{"compound": "InBiGaAlSb4", "space_group": "I-4, tetragonal", "method": "DFT (PBEsol)", "remark": "doubtful: the cell and its end members may not have kept one structure", "mixing enthalpy with respect to I-42m In2GaAlSb4 and I-42m Bi2GaAlSb4 [meV/atom]": 21.18}